DFT results

formula	case	functional	remark	effective correlation energy U (negative for negative-U behavior), charge state -1 [eV]
C on Si's site near the interface of nitrided SiO2 on the polar faces of 4H-SiC	1.1 Å into the 4H-SiC from interface 2, the C face, (000-1), of 4H-SiC against nitrided SiO2, at a site bonded to 2 C + 2 N	HISS	one site in one model; includes a wider rearrangement of the stack; the same calculation in HSE06 missed its lab check	0.96